OFR2 run on tetragonal InAu6Cr (P4/mmm), neutral gold antisite on the indium site, 32-atom host supercell, chemical potentials taken from the elemental phases (remark: not the ground state; doubtful: it includes the strain energy of another functional's geometry) finished: formation energy E_f = 0.42 eV
r²SCAN+D3(BJ)-ATM run on orthorhombic VMoNb2S8 (Imm2) finished: density of states N(E) averaged over approximately EF ± 0.4 eV = 0.582 states/eV per atom
PBEsol run on cubic Al2CoRh (Fm-3m), (110) facet, 16.4 Å slab finished: work function φ = 4.97 eV
HSE06 run on La2Ir3NiP4 (P-4m2), neutral P vacancy (site 1 of 3), 40-atom cell finished: density of states N(E) averaged over approximately EF ± 0.4 eV = 0.389 states/eV per atom
PBEsol run on tetragonal SnV (I4/mmm), (110) facet, 9.0 Å slab finished: work function φ = 4.43 eV
rev-vdW-DF2 run on monoclinic SnReMo2S8 (Cm), antimony dopant on a molybdenum site, substitution level 1/4 finished: density of states N(E) averaged over approximately EF ± 0.4 eV = 0.245 states/eV per atom
HSE06 run on orthorhombic YGeBi (Cmcm), (001) facet, 8.3 Å slab finished: work function φ = 3.68 eV
PBEsol run on DyNi2P2 (I4/mmm), (100) surface, 3.8 Å film finished: magnetic moment = 0.93 μB/atom
PBEsol+U run on hexagonal GaYO3 (P6_3cm), aluminum dopant on a gallium site, substitution level 1/6 finished: calculated widest band gap in the vicinity of the Fermi level = 3.115 eV, calculated occupied-unoccupied gap = 3.115 eV
SevenNet-l3i5 (machine-learned potential) run on monoclinic KH3Cu2P2O8F2 (C2/m), neutral oxygen-site vacancy (site 2 of 3), 36-atom host supercell, chemical potentials taken from the elemental phases finished: formation energy E_f = 3.55 eV
HSE06 run on CuAuSn (F-43m) finished: density of states N(E) averaged over approximately EF ± 0.2 eV = 0.286 states/eV per atom, average electron speed at the Fermi level = 14.47 10⁵ m/s
r2SCAN run on orthorhombic TiZr2GeO8 (Imm2), (100) facet, 9.9 Å slab finished: surface energy σ = 1.11 J/m²